{"formula": "MgRu", "sg": "P321", "xc": "r²SCAN", "remark": "the magnetic order is undecided", "net magnetic moment [μB per atom]": 0.00}